Computed values

r2SCAN predicts that TlPaTiO5 in C2/c has a computed minimum direct band gap with spin-orbit coupling of 3.09 eV.
r²SCAN+rVV10 predicts that Tl2CdGeS4 in I-42m has a computed minimum direct band gap with spin-orbit coupling of 0.97 eV.
r2SCAN gives KCuTiTeSeS in P21/m a computed minimum direct band gap with spin-orbit coupling of 0.17 eV.
r²SCAN+rVV10 gives rhombohedral Ag2AuInBr6 in R3 a computed minimum direct band gap with spin-orbit coupling of 1.32 eV.
r²SCAN+rVV10 gives tetragonal CsMg2Hg2As3 in P-4m2 a computed minimum direct band gap with spin-orbit coupling of 0.53 eV.
r²SCAN+rVV10 gives Bi6SnTe10 in R-3m a computed minimum direct band gap with spin-orbit coupling of 0.09 eV.
r2SCAN gives orthorhombic BaSn2IF5 in Pmma a computed minimum direct band gap with spin-orbit coupling of 2.77 eV.
r2SCAN gives NaHg(SO4)F in C2/c a computed minimum direct band gap with spin-orbit coupling of 2.51 eV.